Y3MgC in Pm-3m by DFT (r2SCAN) → average volume of yttrium atoms by Bader partitioning 20.5 Å3, average volume of magnesium atoms by Bader partitioning 41.0 Å3, average volume of carbon atoms by Bader partitioning 21.9 Å3